Computed values

Nb/V(110), single adatom at a close-packed step
functional: RPBE
remark: the same calculation in r2SCAN+rVV10 missed its lab check on barriers; the program warned about an electronic state
hopping barrier along the step's foot: 0.212 eV